First-principles data

We ran r2SCAN+rVV10 on the reaction Si-F + H2 → Si-H + HF of one molecule with one Si-F bond in fluorinated silica glass (SiOF) at 7 at.% F (simulated as Si₃₆F₈O₆₈) (at one 1.59 Å bond picked as typical, with the attacked Si bonded to 1 F and 3 O, and the leaving F to 1 Si, with the molecule beside it, before it reacts) (remark: the glass is a bond-switching model) and found that its distance from the attacked Si to the leaving F is 1.59 Å, its distance from the attacked Si to the molecule's attacking H is 4.16 Å, its distance from the molecule's attacking H to the transferred H is 0.75 Å and its distance from the leaving F to the transferred H is 3.43 Å.